DFT results

CdSe (R3m) was studied in HSE06 hybrid DFT, where its calculated band gap equals 1.58 eV. When CdSe (phase not stated) is measured, the band gap is 1.74 eV (bulk material).